HSE06 gives a zirconium-for-silicon substitution neighboring a zirconium-for-silicon substitution in α-quartz SiO<sub>2</sub> (charge -1, spin 1/2, about C1 symmetry, nucleus: O with 2 Si at 1.61 to 1.62 Å, 3.58 Å from the atom with the most spin) (remark: a lower, rearranged state exists) an oxygen-17 hyperfine interaction tensor eigenvalue closest to zero of -11.2 MHz, a ¹⁷O principal hyperfine coupling constant (middle by magnitude) of -11.3 MHz, a ¹⁷O HFC principal value A<sub>ii</sub> (greatest in magnitude) of -14.0 MHz and a core correction A<sub>1c</sub> to the ¹⁷O Fermi-contact hyperfine coupling of 0.34 MHz.